Simulation summary

compound	system	method	remark	result
initially bare In0.5Ga0.5As(110), after adsorbing 11.0 Cl per nm²	reaction Cl(g) → Cl(surface), 1.46 nm² cell	r2SCAN+rVV10	this method missed its lab check on metals; a rebuilt layer, which a real surface needn't reach; the alloy is an ordered stand-in	integral reaction energy at this coverage, averaged from zero coverage -3.03 eV
amorphous Ga-Zn-O with Ga:Zn = 1:2	Zn atom (bonded to 4 O; 3.51 Å from the defect) at an O vacancy holding one H (charge +1; as H on metal; the missing O was bonded to 1 Ga and 3 Zn; nearest metals Ga at 1.8 Å, Zn at 2.0 Å, Zn at 2.3 Å, Zn at 3.1 Å and Ga at 3.4 Å)	HSE06 on r2SCAN geometries	such values missed their lab check; a learned potential made the glass; includes a lasting rearrangement of the glass	⁶⁷Zn quadrupole coupling C_Q (eQV_zz/h) -28.7 MHz
aqueous species Au(CH3N5)(OH)2(H2O)⁺	square planar, singlet, ligand bound by 1 ring N, protonated at ring N; ligand, in any protonation state: 5-aminotetrazolate	ωB97M-V/SMD//B3LYP-D4 with 12 explicit outer waters	-	net IAO charge on the outer-sphere waters 0.33 e
amorphous In-Ga-O with In:Ga = 1:2	Ga atom (neighbours O at 1.81, 1.88 and 1.94 Å; H at 1.53 Å; nearest metal Ga at 3.04 Å; 1.53 Å from the defect) at an O vacancy holding two H (charge 0; as two H on metals; the missing O was bonded to 2 Ga; nearest metals Ga at 1.7 Å, Ga at 1.9 Å, Ga at 2.6 Å, In at 3.4 Å and In at 3.5 Å)	r2SCAN ΔSCF	not checked against measurements; a learned potential made the glass; includes a lasting rearrangement of the glass	Ga 2p core-level shift (CLS) from the mean Ga binding energy in the pristine film 0.06 eV